First-principles data

1. tungsten carbide [P-6m2], free-standing [2-1-10] NW (diameter 0.85 nm), 16-atom W8C8 repeat unit, axial transport at 300 K, atomic-sphere projection: r2SCAN (remark: magnetic here, unlike the bulk, perhaps spuriously; functionals differ widely on its moments; its moments gain little, and may vanish with more k-points; another spin state competes) share of the ballistic conductance (on the undercoordinated atoms) 75.0 %
2. Pt [Fm-3m], free-standing 0.73 nm diameter [111] nanowire, 19 atoms per repeat, 300 K, current along the wire, by projection on atomic spheres: PBEsol share of the ballistic conductance (on the undercoordinated atoms) 96.0 %
3. tantalum phosphide [I41md], suspended (001)-oriented film, 2.28 nm in thickness,, 16 atomic layers thick, inequivalent surfaces, Ta termination on top, 300 K, current along the high-conductivity in-plane <100> axis, atomic-sphere projection: r2SCAN (remark: magnetic here, unlike the bulk, perhaps spuriously; functionals differ widely on its moments) share of the ballistic conductance (layer 7 from the top, Ta) 4.9 %, share of the ballistic conductance (layer 8 from the top, P) 0.5 %, share of the ballistic conductance (layer 9 from the top, Ta) 4.9 %, share of the ballistic conductance (layer 10 from the top, P) 0.6 %, share of the ballistic conductance (layer 11 from the top, Ta) 5.1 %, share of the ballistic conductance (layer 12 from the top, P) 1.4 %
4. gold [Fm-3m], free-standing [100] NW (diameter 1.32 nm), 32 atoms per unit cell, T = 300 K, transport along the wire axis, projected onto atomic spheres: r2SCAN share of the ballistic conductance (on the undercoordinated atoms) 64.0 %
5. nickel monosilicide [Pnma], suspended (100)-oriented film, 0.77 nm in thickness,, 12 atomic planes, both surfaces ending in Si 0.87 Å above the adjacent Ni plane as cut, ordered H overlayer adsorbed on the upper surface at 5.4 atoms nm⁻², current in the [010] direction at 300 K, from atomic-sphere projections: r2SCAN share of the ballistic conductance (layer 12 from the top, Si) 5.8 %
6. Nb [Im-3m], free-standing 1.17 nm thick (110) film, 5 atomic layers, 300 K, current along [1-1-1], by projection on atomic spheres: r2SCAN share of the ballistic conductance (layer 1 from the top) 22.1 %, share of the ballistic conductance (layer 2 from the top) 17.2 %, share of the ballistic conductance (layer 3 from the top) 21.4 %, share of the ballistic conductance (layer 4 from the top) 17.3 %, share of the ballistic conductance (layer 5 from the top) 22.1 %
7. cobalt disilicide [Fm-3m], suspended (100)-oriented film, 3.1 nm in thickness,, 23 atomic layers, Si-terminated on both sides, T = 300 K, transport along [011], projected onto atomic spheres: r2SCAN share of the ballistic conductance (layer 7 from the top, Si) 1.7 %, share of the ballistic conductance (layer 8 from the top, Co) 6.5 %, share of the ballistic conductance (layer 9 from the top, Si) 1.8 %, share of the ballistic conductance (layer 10 from the top, Co) 7.0 %, share of the ballistic conductance (layer 11 from the top, Si) 1.8 %, share of the ballistic conductance (layer 12 from the top, Co) 6.5 %
8. copper [Fm-3m], free-standing [110] NW (diameter 0.63 nm), 7 atoms per unit cell, T = 300 K, transport along the wire axis, projected onto atomic spheres: r2SCAN share of the ballistic conductance (on the undercoordinated atoms) 85.0 %
9. copper dialuminide [I4/mcm], suspended (110)-oriented film, 1.84 nm in thickness,, [001] transport at 300 K, 17-atomic-layer slab with two Al-terminated surfaces, each cleaved 1.35 Å above the underlying Al layer, top side carrying an ordered O adlayer of 4.9 × 10¹⁴ atoms/cm², from projections onto atom-centered spheres: r2SCAN share of the ballistic conductance (on the adsorbed O) 1.3 %, share of the ballistic conductance (layer 1 from the top, Al) 3.7 %, share of the ballistic conductance (layer 2 from the top, Al) 1.5 %, share of the ballistic conductance (layer 3 from the top, Cu) 12.6 %, share of the ballistic conductance (layer 4 from the top, Al) 2.8 %, share of the ballistic conductance (layer 5 from the top, Al) 5.4 %
10. osmium [P63/mmc], free-standing [2-1-10] NW (diameter 2.12 nm), 69 atoms per unit cell, T = 300 K, transport along the wire axis, projected onto atomic spheres: r2SCAN (remark: the k-mesh may miscount a channel) share of the ballistic conductance (on the undercoordinated atoms) 49.0 %
11. nickel disilicide [Fm-3m], suspended (111)-oriented film, 4.04 nm in thickness,, conduction along [10-1] at 300 K, partitioned by atomic-sphere projection weights, slab of 39 atomic layers cleaved to leave Si 0.78 Å above the underlying Ni plane on each face: r2SCAN share of the ballistic conductance (layer 7 from the top, Si) 1.3 %, share of the ballistic conductance (layer 8 from the top, Ni) 5.2 %, share of the ballistic conductance (layer 9 from the top, Si) 1.5 %, share of the ballistic conductance (layer 10 from the top, Si) 1.4 %, share of the ballistic conductance (layer 11 from the top, Ni) 4.9 %, share of the ballistic conductance (layer 12 from the top, Si) 1.4 %
12. silver [Fm-3m], suspended (110)-oriented film, 3.05 nm in thickness,, 21 monolayers, 300 K, transport along [1-10], projected onto atomic spheres: r2SCAN share of the ballistic conductance (layer 1 from the top) 4.5 %, share of the ballistic conductance (layer 2 from the top) 4.7 %, share of the ballistic conductance (layer 3 from the top) 4.8 %, share of the ballistic conductance (layer 4 from the top) 4.8 %, share of the ballistic conductance (layer 5 from the top) 4.8 %, share of the ballistic conductance (layer 6 from the top) 4.8 %
13. iridium [Fm-3m], suspended (110)-oriented film, 0.68 nm in thickness,, 5 layers of atoms, upper face decorated with ordered chlorine adatoms (9.5 nm⁻²), J ∥ [1-10], T = 300 K, decomposed by projected weight in spheres around the atoms: r2SCAN (remark: magnetic here, unlike the bulk, perhaps spuriously; functionals differ widely on its moments; the adsorbed atoms are so close that they probably repel and overlap) share of the ballistic conductance (on the adsorbed Cl) 4.5 %, share of the ballistic conductance (layer 1 from the top) 21.1 %, share of the ballistic conductance (layer 2 from the top) 20.8 %, share of the ballistic conductance (layer 3 from the top) 13.9 %, share of the ballistic conductance (layer 4 from the top) 17.6 %, share of the ballistic conductance (layer 5 from the top) 22.1 %
14. ruthenium aluminide [Pm-3m], suspended (110)-oriented film, 2.95 nm in thickness,, 14 layers of atoms, upper face decorated with ordered fluorine adatoms (7.9 nm⁻²), J ∥ [001], T = 300 K, decomposed by projected weight in spheres around the atoms: r2SCAN (remark: magnetic here, unlike the bulk, perhaps spuriously; functionals differ widely on its moments) share of the ballistic conductance (layer 12 from the top, Al/Ru) 6.8 %, share of the ballistic conductance (layer 13 from the top, Al/Ru) 6.8 %, share of the ballistic conductance (layer 14 from the top, Al/Ru) 7.5 %
15. nickel monoaluminide [Pm-3m], suspended (100)-oriented film, 1.29 nm in thickness,, 9-atomic-layer slab, Al termination on both surfaces, ordered N overlayer adsorbed on the upper one at a coverage of 6.1 atoms/nm², 300 K, current ∥ [010], atomic-sphere projection: r2SCAN share of the ballistic conductance (on the adsorbed N) 2.0 %, share of the ballistic conductance (layer 1 from the top, Al) 1.4 %, share of the ballistic conductance (layer 2 from the top, Ni) 22.4 %, share of the ballistic conductance (layer 3 from the top, Al) 2.3 %, share of the ballistic conductance (layer 4 from the top, Ni) 24.0 %, share of the ballistic conductance (layer 5 from the top, Al) 2.2 %
16. TiSi2 [Fddd], free-standing 2.98 nm thick (001) film, with a the shortest axis and c the longest, 14 atomic layers, 300 K, current along [1-10], by projection on atomic spheres: r2SCAN share of the ballistic conductance (layer 1 from the top, Ti/Si) 10.2 %, share of the ballistic conductance (layer 2 from the top, Ti/Si) 5.8 %, share of the ballistic conductance (layer 3 from the top, Ti/Si) 6.4 %, share of the ballistic conductance (layer 4 from the top, Ti/Si) 6.3 %, share of the ballistic conductance (layer 5 from the top, Ti/Si) 6.6 %, share of the ballistic conductance (layer 6 from the top, Ti/Si) 7.4 %
17. niobium arsenide [I41md], suspended (001)-oriented film, 1.77 nm in thickness,, 12-atomic-layer film with inequivalent surfaces, ordered H overlayer (8.3 atoms nm⁻²) on the Nb-terminated top side, at 300 K, current parallel to the less conductive in-plane <100> axis, atomic-sphere projection: r2SCAN (remark: magnetic here, unlike the bulk, perhaps spuriously; functionals differ widely on its moments) share of the ballistic conductance (layer 12 from the top, As) 12.2 %
18. tantalum arsenide [I41md], free-standing [100] NW (diameter 0.8 nm), 10-atom Ta5As5 repeat unit, axial transport at 300 K, atomic-sphere projection: r2SCAN share of the ballistic conductance (on the undercoordinated atoms) 83.0 %
19. cobalt monosilicide [P213], suspended (110)-oriented film, 0.62 nm in thickness,, 12 layers of atoms, both sides ending in Si and cut 0.58 Å out from the next Co/Si plane, temperature 300 K, conduction along [001], states projected on spheres around the atoms: r2SCAN (remark: magnetic here, unlike the bulk, perhaps spuriously; functionals differ widely on its moments) share of the ballistic conductance (layer 7 from the top, Si) 1.0 %, share of the ballistic conductance (layer 8 from the top, Co/Si) 8.8 %, share of the ballistic conductance (layer 9 from the top, Co) 11.9 %, share of the ballistic conductance (layer 10 from the top, Co) 7.0 %, share of the ballistic conductance (layer 11 from the top, Co/Si) 19.3 %, share of the ballistic conductance (layer 12 from the top, Si) 4.1 %
20. Al3Sc [Pm-3m], free-standing 1.89 nm thick (111) film, 8 atomic layers, with 3.5 F atoms/nm² adsorbed in an ordered layer on the top face, 300 K, current along [10-1], by projection on atomic spheres: r2SCAN share of the ballistic conductance (layer 6 from the top, Al/Sc) 10.3 %, share of the ballistic conductance (layer 7 from the top, Al/Sc) 13.7 %, share of the ballistic conductance (layer 8 from the top, Al/Sc) 15.3 %
21. cobalt aluminide [Pm-3m], suspended (110)-oriented film, 4.99 nm in thickness,, 25 monolayers, 300 K, transport along [001], projected onto atomic spheres: PBEsol share of the ballistic conductance (layer 7 from the top, Al/Co) 3.6 %, share of the ballistic conductance (layer 8 from the top, Al/Co) 3.6 %, share of the ballistic conductance (layer 9 from the top, Al/Co) 3.6 %, share of the ballistic conductance (layer 10 from the top, Al/Co) 3.6 %, share of the ballistic conductance (layer 11 from the top, Al/Co) 3.6 %, share of the ballistic conductance (layer 12 from the top, Al/Co) 3.7 %
22. rhodium [Fm-3m], suspended (110)-oriented film, 0.67 nm in thickness,, 5 layers of atoms, upper face decorated with ordered nitrogen adatoms (9.8 nm⁻²), J ∥ [1-10], T = 300 K, decomposed by projected weight in spheres around the atoms: r2SCAN (remark: magnetic here, unlike the bulk, perhaps spuriously; functionals differ widely on its moments) share of the ballistic conductance (on the adsorbed N) 1.8 %, share of the ballistic conductance (layer 1 from the top) 15.1 %, share of the ballistic conductance (layer 2 from the top) 15.8 %, share of the ballistic conductance (layer 3 from the top) 23.3 %, share of the ballistic conductance (layer 4 from the top) 22.1 %, share of the ballistic conductance (layer 5 from the top) 22.0 %
23. platinum silicide [Pnma], suspended (001)-oriented film, 1.19 nm in thickness,, conduction along [010] at 300 K, partitioned by atomic-sphere projection weights, slab of 16 atomic layers cleaved to leave Si 0.66 Å above the underlying Pt plane on each face: r2SCAN share of the ballistic conductance (layer 7 from the top, Pt) 7.5 %, share of the ballistic conductance (layer 8 from the top, Si) 2.5 %
24. molybdenum disilicide [I4/mmm], suspended (110)-oriented film, 1.13 nm in thickness,, 5 monolayers, 300 K, transport along [1-1-1], projected onto atomic spheres: r2SCAN share of the ballistic conductance (layer 1 from the top, Mo/Si) 43.1 %, share of the ballistic conductance (layer 2 from the top, Mo/Si) 4.6 %, share of the ballistic conductance (layer 3 from the top, Mo/Si) 4.6 %
25. AlPt [P213], free-standing [111] NW (diameter 1.46 nm), 98-atom Al49Pt49 repeat unit, axial transport at 300 K, atomic-sphere projection: r2SCAN (remark: the k-mesh may miscount a channel) share of the ballistic conductance (on the undercoordinated atoms) 65.0 %
26. NbP [I41md], free-standing 0.66 nm thick (112) film, 6 atomic layers, unlike faces with the top one Nb-terminated, 300 K, current along [1-10], by projection on atomic spheres: r2SCAN (remark: magnetic here, unlike the bulk, perhaps spuriously; functionals differ widely on its moments) share of the ballistic conductance (layer 1 from the top, Nb) 41.9 %, share of the ballistic conductance (layer 2 from the top, P) 4.4 %, share of the ballistic conductance (layer 3 from the top, Nb) 18.4 %, share of the ballistic conductance (layer 4 from the top, P) 1.3 %, share of the ballistic conductance (layer 5 from the top, Nb) 31.7 %, share of the ballistic conductance (layer 6 from the top, P) 2.2 %
27. rhodium aluminide [Pm-3m], suspended (100)-oriented film, 3.13 nm in thickness,, 21 atomic layers, Al-terminated on both sides, T = 300 K, transport along [010], projected onto atomic spheres: r2SCAN (remark: magnetic here, unlike the bulk, perhaps spuriously) share of the ballistic conductance (layer 1 from the top, Al) 2.8 %, share of the ballistic conductance (layer 2 from the top, Rh) 13.5 %, share of the ballistic conductance (layer 3 from the top, Al) 0.7 %, share of the ballistic conductance (layer 4 from the top, Rh) 7.9 %, share of the ballistic conductance (layer 5 from the top, Al) 0.6 %, share of the ballistic conductance (layer 6 from the top, Rh) 7.8 %
28. ruthenium [P63/mmc], suspended (10-10)-oriented film, 3.05 nm in thickness,, thickness 26 atomic layers, ruthenium outermost on each face, cut 0.78 Å above the subsurface layer, 300 K, current flow in the [1-210] direction, resolved by atomic-sphere projection: r2SCAN (remark: magnetic here, unlike the bulk, perhaps spuriously; functionals differ widely on its moments) share of the ballistic conductance (layer 19 from the top) 3.3 %, share of the ballistic conductance (layer 20 from the top) 3.4 %, share of the ballistic conductance (layer 21 from the top) 3.9 %, share of the ballistic conductance (layer 22 from the top) 3.6 %, share of the ballistic conductance (layer 23 from the top) 3.6 %, share of the ballistic conductance (layer 24 from the top) 4.3 %
29. rhodium silicide [P213], free-standing [100] NW (diameter 1.15 nm), 38-atom Rh19Si19 repeat unit, axial transport at 300 K, atomic-sphere projection: r2SCAN share of the ballistic conductance (on the undercoordinated atoms) 68.0 %
30. titanium monosilicide [Pnma], suspended (010)-oriented film, 0.54 nm in thickness,, 3 monolayers, 300 K, transport along [001], projected onto atomic spheres: r2SCAN share of the ballistic conductance (layer 1 from the top, Ti/Si) 39.5 %, share of the ballistic conductance (layer 2 from the top, Ti/Si) 21.0 %
31. tantalum nitride [P-6m2], free-standing [0001] NW (diameter 0.87 nm), 16-atom Ta8N8 repeat unit, axial transport at 300 K, atomic-sphere projection: r2SCAN (remark: magnetic here, unlike the bulk, perhaps spuriously; another spin state competes) share of the ballistic conductance (on the undercoordinated atoms) 81.0 %
32. AlIr [Pm-3m], suspended (100)-oriented film, 3.14 nm in thickness,, 21 atomic layers, Al-terminated on both sides, T = 300 K, transport along [010], projected onto atomic spheres: r2SCAN (remark: magnetic here, unlike the bulk, perhaps spuriously) share of the ballistic conductance (layer 1 from the top, Al) 3.0 %, share of the ballistic conductance (layer 2 from the top, Ir) 10.3 %, share of the ballistic conductance (layer 3 from the top, Al) 0.4 %, share of the ballistic conductance (layer 4 from the top, Ir) 8.4 %, share of the ballistic conductance (layer 5 from the top, Al) 0.4 %, share of the ballistic conductance (layer 6 from the top, Ir) 9.0 %